First-principles data

Within HSE, the (1 1 0) surface plane of LiCaCoH6 in F-43m (9.4 Å film) is found to have an electron affinity of 2.20 eV.

Within HSE, the (1 1 0) surface plane of ZrPbO4 in I41md (9.8 Å film) is found to have an electron affinity of 5.97 eV.

The (1 0 0) surface plane of LaCN2F in Cmcm (3.8 Å film) was studied in HSE (remark: doubtful), where its electron affinity equals 2.62 eV.

Within r²SCAN, the (0 1 0) surface plane of Hf2Ni2GaBi in I-42d (8.5 Å film) is found to have an electron affinity of 4.00 eV.